DFT results

Q: What does PBEsol on HSE06 geometries give for Nb at the Ga position (Nb<sub>Ga</sub>) in wurtzite gallium nitride (charge 0, spin 1, about C3v symmetry, nucleus: Ga with 4 N at 1.93 to 1.96 Å, 3.32 Å from the atom with the most spin, mean of 3 alike) (remark: the isotropic part lacks core polarization)?
A: The isotropic ⁶⁹Ga hyperfine coupling a is 49.9 MHz and the axial ⁶⁹Ga hyperfine coupling b (A∥ = a + 2b) is 1.50 MHz.

Task: estimate the HSE06 result for a P-on-Ga antisite defect (P<sub>Ga</sub>) in zinc-blende gallium phosphide (charge -1, spin 1/2, about C3v symmetry, nucleus: Ga with 4 P at 2.36 Å, 7.77 Å from the atom with the most spin, mean of 6 alike) (remark: the isotropic part lacks core polarization).
Answer: isotropic ⁶⁹Ga hyperfine coupling a 44.7 MHz and axial ⁶⁹Ga hyperfine coupling b (A∥ = a + 2b) 1.08 MHz

Q: What does DD-PBE0 on HSE06 geometries give for Re at the Ga position (Re<sub>Ga</sub>) in beta-gallium oxide in C2/m, #12 (charge +3, spin 1/2, on the Ga site with 6 O at a mean 2.00 Å, about Cs symmetry, nucleus: Ga with 6 O at 1.89 to 2.16 Å, 3.17 Å from the atom with the most spin, mean of 2 alike) (remark: the isotropic part lacks core polarization)?
A: The isotropic ⁶⁹Ga hyperfine coupling a is 102 MHz and the axial ⁶⁹Ga hyperfine coupling b (A∥ = a + 2b) is 4.28 MHz.

Q: What does HSE06 give for B on Ga's site next to interstitial H in zinc-blende GaAs in F-43m (charge 0, spin 1/2, about C3v symmetry, nucleus: Ga with 4 As at 2.44 to 2.46 Å, 5.95 Å from the atom with the most spin, mean of 3 alike) (remark: the isotropic part lacks core polarization)?
A: The isotropic ⁶⁹Ga hyperfine coupling a is 40.7 MHz and the axial ⁶⁹Ga hyperfine coupling b (A∥ = a + 2b) is 3.66 MHz.